Computed values

We ran r²SCAN+SOC on a (111) slab of L12 Pt3Sn (4.6 Å film) and found that its density of states N(E) averaged over approximately EF ± 0.2 eV is 0.998 states/eV per atom.
When a germanium-on-gallium substitution (site 3 of 3) in Ga3AlAs4 (P2_1) (1 in 12) is calculated with HSE, the substitution energy E_sub is 1.3 eV.
When neutral antisite antimony on the silver sublattice in FrRb2Ag3Sb2 (R-3m) (32-atom cell) is calculated with GGA-PBEsol (remark: doubtful: the moment doesn't fit the electron count, so bands are partly filled on this k-mesh), the net spin magnetisation per cell is 0.752 μ_B and the maximum spin magnetic moment on a single atom is 0.207 μ_B.
We ran PBEsol+U+SOC on the (010) surface of EuH2 (Pnma) (5.4 Å film) (remark: doubtful: it includes the strain energy of another functional's geometry) and found that its γ_surf is 0.7 J/m2.
When a neutral vacant sulfur site (next to 2 Ta and 1 W) in TaWS4 (Pmmn) (24-atom cell, from the pure elements) is calculated with HSE06+D3(BJ) (remark: doubtful: it includes the strain energy of another functional's geometry), the defect formation enthalpy ΔHf is 3.7 eV.
We ran HSE on a (010) slab of MgCd2SSe2 (Cmc2_1) (10.9 Å film) and found that its valence band maximum below the vacuum level is 6.5 eV.
When a (11-20) slab of Cd5S4Se (R-3m) (3.8 Å film) is calculated with HSE, the calculated minimum vertical band gap is 1.879 eV.
When a neutral V interstitial in RbCaVCl6 (P312) (27-atom cell) is calculated with r²SCAN, the net spin magnetisation per cell is 11 μ_B and the maximum spin magnetic moment on a single atom is 2.639 μ_B.
We ran r²SCAN on CrMn2Pt (P4/mmm) (remark: doubtful) and found that its density of states N(E) averaged over approximately EF ± 0.4 eV is 0.354 states/eV per atom, its near-EF spin polarization is -43.77 %, its G_VRH is 81.61 GPa, its isotropic Young's modulus in the Voigt–Reuss–Hill (VRH) scheme is 202.7 GPa, its second-order elastic constant C11 is 194.8 GPa and its second-order elastic constant C12 is 77.79 GPa.
When a (110) slab of ScHf3Pt2 (Pmc2_1) (7.9 Å film) is calculated with PET-OMat-S (machine-learned potential), the γ_surf is 1.8 J/m2.
When a (110) slab of VRu2Zn (Fm-3m) (8.4 Å film) is calculated with SOGGA, the work function Φ is 4.8 eV.
When a (11-20) slab of HfZr2TiN4 (P3m1) (6.2 Å film) is calculated with MS1, the calculated VBM–CBM gap is 0.0 eV.